Calculated properties

Task: estimate the LDA result for full-Heusler LiIrGa2 (110) (thickness t = 8.5 Å).
Answer: near-Fermi-level density of states (DOS, window half-width ≈ 0.2 eV) 0.398 states/eV per atom

Q: What does PBEsol give for MoSi3C4 (P3m1)?
A: The near-Fermi-level density of states (DOS, window half-width ≈ 0.2 eV) is 0.171 states/eV per atom, the VRH shear modulus G is 142.5 GPa, the Young's modulus (Voigt–Reuss–Hill average) is 352.8 GPa, the elastic stiffness constant C11 is 443.8 GPa, the elastic stiffness constant C12 is 135.1 GPa and the elastic stiffness constant C13 is 87.29 GPa.

Q: What does PBE give for Mo2Cr (110) (I4/mmm, #139) (thickness t = 8.7 Å) (remark: doubtful)?
A: The near-Fermi-level density of states (DOS, window half-width ≈ 0.2 eV) is 1.057 states/eV per atom.

Task: estimate the PBEsol result for TiNiAl4 (010) (Amm2, #38) (thickness t = 5.9 Å).
Answer: near-Fermi-level density of states (DOS, window half-width ≈ 0.2 eV) 0.683 states/eV per atom